Simulation summary

orthorhombic Sc₆Ni₂Au [Immm, orthorhombic] by r2SCAN -> nearest-neighbour Ni–Ni distance 2.31 Å, nearest-neighbour Sc–Ni distance 2.56 Å, nearest-neighbour Sc–Au distance 2.81 Å
cubic Na3Sb [Fm-3m] by r²SCAN+rVV10 -> nearest-neighbour Na–Na distance 3.22 Å, nearest-neighbour Na–Sb distance 3.22 Å
hexagonal InTa₄S₈ [P6₃/mmc, hexagonal] by r2SCAN -> nearest-neighbour Ta–S distance 2.45 Å, nearest-neighbour In–S distance 3.13 Å
orthorhombic CsTbZnTeSe₂ [Cmcm, orthorhombic] by r²SCAN+rVV10 -> nearest-neighbour Zn–Se distance 2.44 Å, nearest-neighbour Zn–Te distance 2.70 Å, nearest-neighbour Tb–Se distance 2.88 Å, nearest-neighbour Cs–Se distance 3.64 Å
tetragonal Ba₂SnAs₂ [P4/mbm, tetragonal] by r²SCAN+rVV10 -> nearest-neighbour As–As distance 2.52 Å, nearest-neighbour Sn–As distance 3.20 Å, nearest-neighbour Ba–As distance 3.35 Å
CoPtAsO6 [P-31c] by r²SCAN+U -> nearest-neighbour As–O distance 1.84 Å, nearest-neighbour Pt–O distance 1.98 Å, nearest-neighbour Co–O distance 2.09 Å
Sr3Au4Ge4 [Immm] by r2SCAN -> nearest-neighbour Ge–Ge distance 2.48 Å, nearest-neighbour Au–Ge distance 2.55 Å, nearest-neighbour Sr–Au distance 3.33 Å
rhombohedral K₄Y₃BiO₈ [R3̄m, rhombohedral] by r2SCAN -> nearest-neighbour Y–O distance 2.31 Å, nearest-neighbour Bi–O distance 2.40 Å, nearest-neighbour K–O distance 2.73 Å